Computed values

titanium aluminum carbide Ti$_{4}$AlC$_{3}$ (No. 194), He in an interstitial position by r2SCAN -> binding energy of one added He atom -2.44 eV, volume that one added He atom takes up 5.3 Å³, change of the cell's net moment with one He atom added 0.00 μB
Sr3W2O9 (C2/c), interstitial He by r2SCAN -> binding energy of one added He atom -1.37 eV, volume that one added He atom takes up 11.6 Å³, change of the cell's net moment with one He atom added 0.00 μB